DFT results

H_i in a-In-Mg-Zn-O (In:Mg:Zn = 3:1:2), over 12 sampled electron-trap-capable sites, EC − EF = 0 eV / DD-PBE0 (remark: a learned potential made the glass; not checked against measurements) / proportion of sites with a stable charge of +1: 92 % / proportion of sites with a stable charge of -1: 8 %
single hydrogen atom at an oxygen vacancy site in amorphous In-Sn-Zn oxide, cation ratio In:Sn:Zn = 1:1:1, over 12 sampled electron-trap-capable sites, EC − EF = 0 eV / HISS (remark: a learned potential made the glass; not checked against measurements) / proportion of sites with a stable charge of +1: 92 % / proportion of sites with a stable charge of -1: 8 %